We ran PBEsol at r²SCAN's lattice on a defect pair of Ti at the Si position and a C interstitial in 4H-SiC in P63mc (4H structure, net charge +2, Cs-symmetric geometry) and found that its bond length r(C–C) in the defect center is 1.288 Å.